r2SCAN+rVV10 shifted to the HSE06 gap run on Na4Tb3YSe8 (R-3m) finished: refractive index n (λ → ∞) = 2.37, electronic dielectric constant = 5.63, optical constant n at 589 nm = 2.53, Δn(λ → ∞) = 0.131, birefringence at 589 nm = 0.179, threshold energy for direct absorption of 1 per micrometer = 3.52 eV
DFT-r2SCAN run on Ni2MgAs (Cmcm) finished: real part of the dielectric function at 633 nm = -3.2, imaginary part of the dielectric function at 633 nm = 16
DFT-r2SCAN run on MgPdZn2 (I4/mmm) finished: unsigned quadrupole coupling constant (QCC) of Pd = 77.8 MHz, highest ν_NQR(Pd) = 23.3 MHz, V_zz(Zn) = -3.16 ×10²¹ V/m², EFG asymmetry parameter η at the Zn site = 0.00, unsigned quadrupole coupling constant (QCC) of Zn = 9.31 MHz, highest ν_NQR(Zn) = 2.79 MHz
DFT-r2SCAN run on NiCoHf2 (Fm-3m) finished: reflectance trough wavelength = 410 nm, reflectivity at the dip wavelength = 40 %
DFT-r2SCAN run on Al2AuSc2 (P4/mbm) finished: plasma frequency ω_p = 2.90 eV, Fermi-surface rms average of v_F = 3.11 ×10⁵ m/s, bulk resistivity × electron mean free path = 19.2 ×10⁻¹⁶ Ω m², minimum plasma frequency = 2.68 eV, ħω_p (max) = 3.29 eV, ρλ along the most favorable axis = 14.5 ×10⁻¹⁶ Ω m²
r2SCAN+U run on CeBa2NaF8 (I-4m2) finished: V_zz(Na) = -0.18 ×10²¹ V/m², EFG asymmetry parameter η at the Na site = 0.10, unsigned quadrupole coupling constant (QCC) of Na = 0.452 MHz, highest ν_NQR(Na) = 0.226 MHz, V_zz(F) = 1.56 ×10²¹ V/m², EFG asymmetry parameter η at the F site = 0.18
DFT-r2SCAN run on CA6 (P63mc) finished: elastic stiffness constant C11 = 417 GPa, elastic stiffness constant C12 = 185 GPa, elastic stiffness constant C13 = 102 GPa, elastic stiffness constant C33 = 275 GPa, elastic stiffness constant C44 = 107 GPa
r2SCAN+rVV10 shifted to the HSE06 gap run on Ba2OAtF (C2/m) finished: threshold energy for direct absorption of 1 per micrometer = 4.25 eV, calculated optical absorption onset relative to E_g = 0.21 eV, threshold energy for direct absorption of 10 per micrometer = 5.06 eV, coefficient of direct absorption for 589 nm light = 0.00 per μm, maximum theoretical PV efficiency for a 0.5-micrometer-thick absorber (direct absorption only) = 0.0 %
DFT-r2SCAN run on ScMn3B2 (P6/mmm) finished: number of electrons in occupied 3d states per Sc atom = 1.8, occupied Sc 3d band center relative to the Fermi level = -1.94 eV, number of electrons in occupied 3d states per Mn atom = 5.8, occupied Mn 3d band center relative to the Fermi level = -2.32 eV, number of electrons in occupied 2p states per B atom = 2.8, occupied B 2p band center relative to the Fermi level = -3.45 eV
DFT-r2SCAN run on VTi3N4 (Pm-3m) finished: E_f = -1.79 eV per atom
DFT-r2SCAN run on BaAu2Sn (R-3m) finished: optical absorption per unit volume of a small spherical particle in water between 400 and 700 nm = 26 μm²/μm³, optical absorption per unit volume of a small spherical particle in water between 700 and 1350 nm = 3.5 μm²/μm³
DFT-HSE06 run on Na2Se2 (P-62m) finished: calculated minimum direct band gap = 1.88 eV, calculated band gap including spin-orbit coupling = 0.67 eV, calculated minimum direct band gap with spin-orbit coupling = 1.76 eV